formula	symmetry	case	functional	remark	result
In2LaMg6	P4/mmm	neutral vacant La site, relative to the pure elements, supercell of 36 atoms	DFT (PBEsol)	-	energy of formation 3.2 eV
SnPb2MgS4	P-1	Bi incorporated on the Mg sublattice, sublattice concentration 1/4	AM05	doubtful	substitution energy E_sub 2.4 eV
Ga3AgPt2Pd2La2	I212121	-	optB88-vdW	-	DOS near EF (about ±0.4 eV) 0.580 states/eV per atom
Ca2Sr5	C2/m	Ba incorporated on the Ca sublattice, sublattice concentration 1/8	HSE06 hybrid DFT	-	substitution energy E_sub 0.0 eV
GaIn3Se2S2	Cm	neutral vacant In site (next to 1 Ga, 1 S and 2 Se), periodic cell with 24 atoms	rVV10	-	M_tot per cell 0.906 μ_B; maximum local spin moment 0.164 μ_B
Pb3TeO4I2	Amm2	-	DFT (PBEsol)	-	lowest optical-branch frequency at the BZ center (negative for an imaginary mode) 51.78 cm-1
HfFe2Si2	Pbcm	(010)-oriented surface, 13.9 Å slab	optB86b-vdW	-	DOS near EF (about ±0.2 eV) 0.616 states/eV per atom; spin polarisation in the vicinity of the Fermi level -4.19 %; maximum local spin moment 1.277 μ_B
TiNb2Ge2	P4/mbm	(100) surface, 6.7 Å film	PET-MAD-S 1.6 (machine-learned potential)	-	surface energy σ 2.4 J/m^2
ZnPd6La2	P-3m1	-	r²SCAN+SOC	-	mean atomic volume 19 Å^3/atom
Rb2GeF6 (rubidium hexafluorogermanate)	P-3m1	-	DFT (PBEsol)	-	bulk elastic modulus 27 GPa
Mo2WSe2Te4	P-6m2	P incorporated on the Te sublattice (site 2 of 2), sublattice concentration 1/16	PET-OMat-S (machine-learned potential)	doubtful: it includes the strain energy of another functional's geometry	substitution energy E_sub 0.3 eV
Pb2Cs4Cl4I3Br	Amm2	-	LAK	-	hole effective mass (harmonic mean over directions) 0.644 m0
SnCdPAs	P1	neutral vacant P site, periodic cell with 32 atoms	DFT (PBEsol)	doubtful	M_tot per cell 0.295 μ_B; maximum local spin moment 0.028 μ_B
Sr2Cu4AsSb3	P-4m2	neutral As-on-Sb antisite (4-fold site), 30-atom cell	HSE06 hybrid DFT	-	DOS near EF (about ±0.4 eV) 0.263 states/eV per atom
tolovkite (IrSbS)	-	-	HSE06 hybrid DFT	-	calculated direct gap Eg,dir 2.352 eV
LuNbO4	C2/m	(001) surface, 13.5 Å film	HSE06 hybrid DFT	-	surface energy σ 1.1 J/m^2